Formula & System & Functional & Remark & Result \\
\hline
a free-standing (112) film of 8 cation layers cut from tetragonal (P42/nmc) ZrO2 & indexed on a 3.6 × 3.6 × 5.2 Å cell, with 1 × (O replaced by 2 Cl) on each face per 37 Å² cell & r²SCAN+rVV10 & the same calculation in HSE06 missed its lab check; it may have no barrier to the lower form; only metastable; the k-mesh can miss a band edge & average bulk-referenced IP of the two surfaces 9.16 eV \\
free-standing (100) slab of polar orthorhombic (Pca21) HfO2 with 6 cation layers & bulk P along [001], NH-substituted surfaces (1 O replaced per 25 Å² on each) & one-shot HSE06 on r²SCAN+rVV10 orbitals and geometries & not checked against measurements; sensitive to the arrangement of H; the k-mesh can miss a band edge & ionisation energy (mean of both faces) 6.37 eV; electron affinity E_vac − EC (avg. of both sides) 1.94 eV; calculated Eg (counting any surface states) 4.43 eV \\
freestanding (111)-oriented monoclinic Hf0.5Zr0.5O2 (P21/c) thin film with a thickness of 5 cation layers & alternating Hf and Zr planes, 4 H2O adsorbed per 49 Å² cell on each surface & one-shot HSE06 on r²SCAN+rVV10 orbitals and geometries & not checked against measurements; sensitive to the arrangement of H; the k-mesh can miss a band edge & IP (surface with the higher vacuum level) 7.15 eV; ionization energy of the surface with the lower vacuum level 7.04 eV; higher-vacuum-level-side electron affinity 1.56 eV; electron affinity Eea of the termination with the lower vacuum energy 1.45 eV; calculated Eg (counting any surface states) 5.59 eV \\